First-principles data

The reaction Si(SiH3)4(g) + H* → Si(SiH3)3* + SiH4(g) (exchange with a surface group; the two bonds swap partners) at a surface Ge atom on H-terminated Ge(001)-(2×1) (cell cross-section 2.56 nm² parallel to the surface) was studied in r²SCAN+rVV10, where its length of the new Si-Ge bond in the product equals 2.40 Å.